* the gas-phase protolysis Ti(N(CH3)2)2Cl2 + N2H4 → Ti(N(CH3)2)(NH2NH)Cl2 + HN(CH3)2: ωB97X-D3(BJ) Ti-N distance (new bond in the first product) 1.86 Å, Ti-N Mayer bond order (new bond in the first product) 1.38, Hirshfeld charge on the Ti in the first product 0.41 e, H-N distance (new bond in the second product) 1.01 Å, H-N Mayer bond order (new bond in the second product) 0.98
* third transition state in the aqueous cleavage of the Ti-N bond of Ti(NH2)3-NHTi(NH2)3 (a cluster model of a nitrogen-rich nitride of Ti) by H2O2 (keeping its O-O bond), 3 further explicit waters, etchant at 1 mol/L, a path on which the metal first binds the new group; at this point: Ti-O forms: B3LYP-D4/C-PCM Ti-N distance (bond to the leaving group) 2.126 Å, magnitude of the imaginary frequency 148 cm-1, Ti-O distance (forming bond) 2.543 Å, angle between the forming bond and the bond to the leaving group 85 degrees
* gas-phase ligand exchange between Ti(N(CH3)2)4 and SiH2I2 giving Ti(N(CH3)2)3I and SiH2IN(CH3)2: ωB97X-D3(BJ) Ti-N distance (reacting bond in the first reactant) 1.90 Å, Ti-N Mayer bond order (reacting bond in the first reactant) 0.96, Hirshfeld charge on the Ti in the first reactant 0.51 e, Si-I distance (reacting bond in the second reactant) 2.41 Å, Si-I Mayer bond order (reacting bond in the second reactant) 1.18, Hirshfeld charge on the Si in the second reactant 0.24 e